First-principles data

| Compound | Space group | experiment | Theory | Heat of formation [eV atom⁻¹] |
|---|---|---|---|---|
| Cu3MgScS4 | P-43m, No. 215 | - | DFT (r2SCAN) | -0.99 |
| LiHoO2 | I41/amd, No. 141 | - | optB86b-vdW | -3.10 |
| CuHgSCl | Pmma, No. 51 | - | HSE06+D3 | -0.48 |
| CuFeO2 (cuprous ferrite) | P41, No. 76 | CuFeO2 (R-3m): formation enthalpy = -127.3 kcal/mol (single crystal, 298 K) | DFT (r2SCAN) | -1.14 |
| Ca2FeO4 | I4/mmm, No. 139 | - | r2SCAN+U | -2.53 |
| CuAlTeSe | Pnma | - | DFT (PBE) | -0.43 |
| CsBiFe2O5 | P2/c | - | PBE+U | -1.67 |
| Ag2MnTe2 | Ibam, No. 72 | - | DFT (PBE) | -0.10 |
| Be2CoBO3F3 | Cm, No. 8 | - | r2SCAN+U+rVV10 | -2.69 |
| U6Co6Ni3B4 | P6/mmm, No. 191 | - | DFT (r2SCAN) | -0.22 |
| LiCoTiO4 | Imma, No. 74 | - | r2SCAN+U | -2.36 |
| delta1-lithium zinc phosphate | - | - | DFT (r2SCAN) | -2.33 |
| TmNi4In | F-43m, No. 216 | - | DFT (PBE) | -0.41 |
| BaPaTaO6 | P-6c2, No. 188 | - | DFT (r2SCAN) | -3.48 |
| La2Lu4O9 | C2/m, No. 12 | - | DFT (PBE) | -3.38 |
| Ca7Ni4Sn13 | P4/m | - | DFT (r2SCAN) | -0.52 |